Simulation summary

## HfO2 in P42/nmc
HSE06 hybrid DFT results
theoretical largest eigenvalue gap in the neighborhood of the Fermi level: 6.300 eV
theoretical HOMO-LUMO gap: 6.300 eV
experiment: HfO2 (amorphous): band gap = 5.7 eV (electron energy loss spectroscopy)